Calculated properties

## monoclinic Co$_{2}$Fe$_{7}$Y$_{3}$ (space group C2/m, No. 12), Pt substituting for Co, sublattice concentration 1/6
PBEsol results
density of states N(E) averaged over approximately E$_{F}$ ± 0.4 eV: 1.077 states/eV per atom
spin polarization near the Fermi level: -25.66 %
total magnetic moment per cell: 43.31 μ_B
largest single-site spin moment (m$_{max}$): 2.003 μ_B